Computed values

Crystal, Symmetry, System, lab value, Theory, Remark, Result
PuB12, Fm-3m, "(001) surface, 11.1 Å film", -, DFT (PBEsol), -, average DOS within approximately ±0.2 eV of the Fermi level 0.298 states/eV per atom; near-EF spin polarization 33.25 %; max. atomic spin moment ms 4.266 μ_B
Ta-Ru-Fe compound Ta2RuFe3, P63/mmc, "(10-10) surface plane, film thickness 12.4 Å", -, HSE12, -, average DOS within approximately ±0.2 eV of the Fermi level 0.386 states/eV per atom; near-EF spin polarization 15.66 %; max. atomic spin moment ms 3.514 μ_B
rubidium zinc phosphide RbZnP, P-6m2, "(11-20) surface plane, film thickness 6.1 Å", -, DFT (PBEsol), -, γ_surf 0.5 J/m²
wurtzite-stannite CdCu2Se4Si, -, "substitutional boron on the silicon site, 1 out of 4", -, r²SCAN+SOC, doubtful: it includes the strain energy of another functional's geometry, substitution energy 1.2 eV
O6SiTi2, Cc, -, -, r2SCAN meta-GGA, doubtful: it includes the strain energy of another functional's geometry, heat of formation -3.2 eV per atom
vanadium iron antimonide VFeSb, P63/mmc, -, -, r2SCAN meta-GGA, -, cell length a 4.400 Å; unit-cell parameter c 5.367 Å
cerium molybdenum sulfide CeMo6S8, R-3, "substitutional niobium on the molybdenum site, 1 out of 12", -, DFT (PBEsol), -, substitution energy -0.1 eV
γ-O2Te, P212121, "substitutional phosphorus on the oxygen site (next to 1 Te), 6.25% P substitution", -, DD-RSH-CAM, -, calculated electronic gap between occupied and empty levels 2.360 eV; total magnetic moment per cell 1 μ_B; max. atomic spin moment ms 0.543 μ_B
NiCu3Ru5, Imm2, -, -, WC, doubtful: it includes the strain energy of another functional's geometry, heat of formation 0.2 eV per atom
tungsten ruthenium nickel silicide W2RuNi2Si4, P3m1, "(11-20) surface plane, film thickness 7.8 Å", -, r²SCAN+rVV10, -, γ_surf 2.2 J/m²
Sc3InN4, I4/mmm, "C substituting for N (next to 2 In and 4 Sc), 25% C", -, r2SCAN meta-GGA, -, cell length a 4.551 Å; unit-cell parameter c 9.351 Å; average distance from the dopant site to its 6 nearest neighbors 2.308 Å; atomic volume change ΔΩ/Ω0 2.666 %
Fr3K2AgSb2, R-3m, "P substituting for Sb, 1 in 8", -, BEEF-vdW, doubtful: it includes the strain energy of another functional's geometry, substitution energy 0.8 eV
tantalum tungsten molybdenum phosphide TaWMo2P4, P3m1, "(11-20) surface plane, film thickness 8.1 Å", -, r2SCAN meta-GGA, -, mean NN distance 2.417 Å; vertical distance between the film's topmost and bottommost nuclei 6.792 Å; shortest nearest-neighbor distance 2.363 Å
titanium palladium nickel germanide TiPd4Ni3Ge4, P-42m, "(001) surface plane, film thickness 12.8 Å", -, HSE06 hybrid DFT, doubtful, work function φ 4.5 eV
Sc-Ru-Sn compound ScRu3Sn2, P-3m1, -, -, MACE-MPA-0 (machine-learned potential), -, bulk modulus B0 182 GPa
wurtzite TeZn, P63mc, "substitutional iron on the zinc site, 25% Fe substitution", -, DFT-LDA, "doubtful: the moment doesn't fit the electron count, so bands are partly filled on this k-mesh", total magnetic moment per cell 3.528 μ_B; max. atomic spin moment ms 2.796 μ_B
hafnium nickel arsenide HfNi2As2, P-3m1, "(11-20) surface plane, film thickness 5.9 Å", -, MS1, -, work function φ 4.5 eV
Sc-Au-Ag compound Sc2Au3Ag, -, "thin (110)-oriented layer, about 12 Å thick, with copper in place of the outermost silver", -, DFT (PBEsol), -, mean NN distance 2.785 Å; distance between the outermost atomic planes 9.942 Å; substituent–host nearest-neighbor distance in the film 2.670 Å
V-Cu-Ga compound VCuGa2, P4/mmm, "neutral missing copper atom, relative to the pure elements, supercell of 32 atoms", -, HSE06 hybrid DFT, doubtful: it includes the strain energy of another functional's geometry, E_f 1.0 eV
Mg2O4Si, Fd-3m, "substitutional platinum on the silicon site, 1 out of 8", "undoped Mg2O4Si (forsterite, Pnma): band gap 8.4 eV (single crystal)", HSE06 hybrid DFT, -, calculated largest energy gap near the Fermi level 2.733 eV; calculated electronic gap between occupied and empty levels 1.421 eV; total magnetic moment per cell 2 μ_B; max. atomic spin moment ms 1.113 μ_B
Hf2TiNbN4, R3m, -, -, MACE-MPA-0 (machine-learned potential), -, bulk modulus B0 279 GPa
Ni3Zn4, P63/m, "Al substituting for Zn (next to 9 Ni and 3 Zn), 1 in 16", -, SG4, -, average DOS within approximately ±0.4 eV of the Fermi level 0.516 states/eV per atom
YPd4Au3, Pmma, "Ag substituting for Au (site 2 of 3), 1 in 12", -, r2SCAN meta-GGA, -, cell length a 9.315 Å; lattice constant b 6.018 Å; unit-cell parameter c 4.883 Å; average distance from the dopant site to its 12 nearest neighbors 2.922 Å; atomic volume change ΔΩ/Ω0 0.019 %
PbS2, -, "(010) film, about 10 Å thick", -, N12-SX, -, ionization potential 4.4 eV